Simulation summary

According to HSE03, a (0001) film of Mn2Bi3 (about 9 Å thick) has a density of states N(E) averaged over approximately EF ± 0.2 eV of 0.495 states/eV per atom, a spin polarisation in the vicinity of the Fermi level of 0.54 % and a highest spin magnetic moment among all atomic sites of 4.422 μB.
At the r2SCAN+D3(BJ)-ATM level, the Hg3S2Se (010) surface (Cc) (6.3 Å film) shows an ionisation energy of 5.65 eV.